{"formula": "KAlSbH", "sg": "R3m", "xc": "vdW-DF3-opt1", "hole effective mass (harmonic mean over directions) [mₑ]": 0.264, "Voigt–Reuss–Hill shear modulus [GPa]": 16.85, "Hill-averaged Young's modulus [GPa]": 42.39, "second-order elastic constant C11 [GPa]": 67.51, "second-order elastic constant C12 [GPa]": 24.53}
{"formula": "Ni3SnN", "sg": "Pm-3m", "case": "+3% biaxial strain in the (111) plane", "xc": "optB88-vdW", "remark": "without LO-TO splitting", "highest phonon wavenumber at q = 0 (without LO–TO splitting) [cm⁻¹]": 449}